Calculated properties

* Al1 As4 Ga1 In2 (I$\bar{4}$2m), lead atom occupying a gallium lattice site, sublattice concentration 1/5: r2SCAN a-axis lattice constant 5.925 Å, length of lattice vector c 11.90 Å, mean dopant–neighbour distance over the 4 closest atoms 2.776 Å, relative variation of the volume per atom 2.424 %